Computed values

Formula	Symmetry	System	Theory	Remark	Result
Al2O3	-	Sn migration by the interstitial mechanism, corundum, charge 0	hybrid DFT (HSE06)	In r2SCAN a form with the displaced host atom further from the guest, or the host further rearranged, lies up to 0.4 eV below the lowest compact form; this method missed its lab check	three-dimensional diffusion barrier 2.19 eV
tellurium dioxide	Fdd2, No. 43	Sn_Te, optimal growth conditions for forming the defect	r2SCAN with HSE06 band edges	further charges may be stable	formation energy at the VBM for charge state 0 2.48 eV; formation energy at the VBM for charge state -1 4.80 eV; formation energy at the VBM for charge state -2 7.24 eV